Simulation summary

PdMgTe [No. 216] | derived from the RPA on a second structure type (on r2SCAN's orbitals) | absolute RPA energy difference from the ZrBeSi-type form 288 meV per atom
InAgZr [No. 216] | derived from the RPA on a second structure type (on r2SCAN's orbitals) | absolute RPA energy difference from the ZrBeSi-type form 137 meV per atom
PtLaSb [No. 216] | derived from the RPA on a second structure type (on r2SCAN's orbitals) | absolute RPA energy difference from the ZrBeSi-type form 35 meV per atom
MgCuAs [F-43m] | derived from the RPA on a second structure type (on r2SCAN's orbitals) | absolute RPA energy difference from the ZrBeSi-type form 38 meV per atom